Calculated properties

BaSr$_{2}$NiO$_{4}$ (space group C2/c, monoclinic) | PBEsol+DMFT | largest local d moment surviving at long times in the paramagnet 1.876 μB | largest instantaneous d-shell magnetic moment 1.920 μB
Pt$_{3}$TeS$_{3}$Se$_{2}$ (space group P3m1, trigonal) | rVV10 | bulk modulus B$_{0}$ 56 GPa
TiRhNi$_{2}$ (space group I4/mmm, tetragonal) | PBEsol+DMFT | largest local d moment surviving at long times in the paramagnet 0.181 μB | largest instantaneous d-shell magnetic moment 1.590 μB | quasiparticle mass renormalization 1.575
BeHg$_{3}$S$_{4}$ (space group I$\bar{4}$2m, tetragonal) | r2SCANh | mean atomic volume 22 A^3/atom
CrAu$_{3}$ (space group Pm$\bar{3}$m, cubic) | PET-OMat-S (machine-learned potential) (remark: not the ground state) | Debye temperature derived from elastic moduli 157.0 K
InGaAl2N4 (space group Amm2) | DFT-r2SCAN | Voigt–Reuss–Hill shear modulus 98.33 GPa | VRH Young's modulus 250.7 GPa | Poisson's ratio from the Hill-averaged bulk and shear moduli 0.275 | Vickers hardness (empirical model) 14.85 GPa | longitudinal wave speed c$_{L}$ in a polycrystal 7.844 km s⁻¹
Mg$_{5}$STe$_{4}$ (space group I$\bar{4}$m2, tetragonal) | DFT-r2SCAN (remark: without LO-TO splitting) | highest optical phonon frequency at Γ 317 cm⁻¹
Ru$_{2}$CuNi (space group Pmm2, orthorhombic) | MACE-MPA-0 (machine-learned potential) (remark: without LO-TO splitting) | highest optical phonon frequency at Γ 214 cm⁻¹
Mg$_{2}$HgZnTe$_{2}$Se$_{2}$ (space group Pmm2, orthorhombic) | PET-OMat-S (machine-learned potential) | transverse elastic wave velocity in the polycrystal 1.765 km s⁻¹ | Debye temperature derived from elastic moduli 189.1 K
MoNi2Si2 (space group P4/mbm) | DFT-r2SCAN | calculated band gap E$_{g}$ 0.0 eV
Ga2GeTe (space group I-42d), +2% biaxial strain in the (001) plane | CAM-B3LYP | calculated band gap E$_{g}$ 2.9 eV
Mg$_{2}$Si$_{2}$PSbAs$_{2}$ (space group C2, monoclinic), +1.5% equibiaxial strain in (001) | DFT-PBEsol (remark: without LO-TO splitting) | highest optical phonon frequency at Γ 438 cm⁻¹